Calculated properties

HfZrRuRh(110) surface (#216), t_film = 4.6 Å by HISS+SOC -> work function 3.99 eV
Sr₃CaZn₂(110) surface (#99), t_film = 5.4 Å by DFT (r2SCAN) -> work function 2.65 eV
Nb₄VIr₅(110) surface (#123), t_film = 6.0 Å by hybrid DFT (HSE06) -> work function 4.56 eV
Mg₂Ag₂In(100) surface (#127), t_film = 7.5 Å by HISS -> work function 3.82 eV
Ta₂Pt₃S₂Se₈ (#12), 2D form, 1-layer by r2SCAN+D3(BJ)-ATM -> work function 5.34 eV
Zr₃PtN(110) surface (#63), t_film = 9.6 Å by DFT (r2SCAN) -> work function 3.25 eV
Tl₂WCl₄Br₂(001) surface (#12), t_film = 11.4 Å by DFT (r2SCAN) -> work function 4.59 eV
Ba3Au4Cu2 (C2/m), (001) surface, 8.7 Å film by hybrid DFT (HSE06) -> work function 2.75 eV
Ba₃As(112̄0) surface (#166), t_film = 9.2 Å by DFT (r2SCAN) -> work function 2.26 eV
Ag3Sn, (0001) film, about 7 Å thick by r2SCAN+rVV10 -> work function 4.57 eV
Ta₅Rh₄Pd(101) surface (#123), t_film = 5.6 Å by HSE03 -> work function 4.21 eV
InBiS₂, (100) surface slab, thickness ≈ 12 Å, indices referred to the ordered cell by DFT (r2SCAN) (remark: doubtful) -> work function 4.51 eV